Pt3S2Se4 (#8) | DFT-PBE | density of electronic states g(E) within roughly 0.2 eV on either side of the Fermi level: 0.163 states/eV per atom
LuO3Y (11-20) surface (#156), 5.4 Å slab | BLYP | calculated electronic band gap: 2.3 eV
CGe3 (#160), neutral C_Ge (next to 3 C), 28 atoms/cell | DFT-PBE | density of electronic states g(E) within roughly 0.4 eV on either side of the Fermi level: 0.206 states/eV per atom
CoCu2Ti (110) surface (#47), 6.5 Å slab | DFT-PBE | work function φ: 4.4 eV
GePd6Si2 (#174) | PW91 (remark: doubtful: it includes the strain energy of another functional's geometry) | mixing energy relative to Pd2Ge and Pd2Si in the P-62m structure: -13.29 meV per atom
AlN3Sc2 (#71) | DFT-PBEsol | cell volume per atom: 10 A^3/atom
In2Zn (#140) | DFT-PBE | density of electronic states g(E) within roughly 0.4 eV on either side of the Fermi level: 0.392 states/eV per atom
ordered TiS0.5Te0.5Se, 2D slab | DFT-PBE (remark: doubtful) | work function φ: 5.1 eV